compound & symmetry & case & functional & remark & lattice thermal conductivity along b at 600 K by the Boltzmann equation in a learned potential [W/(m K)] & lattice thermal conductivity along c at 600 K by the Boltzmann equation in a learned potential [W/(m K)] \\
\hline
AlCo$_3$Mn$_2$ & No. 65 & temperature: 600 & Boltzmann equation in PET-OMat, on a structure that the potential relaxed and DFT didn't & without scattering by electrons or spins; metallic, and in good metals electrons carry most of the heat; the lattice part leaves out scattering by electrons, so may be too high & 8.14 & 12.60 \\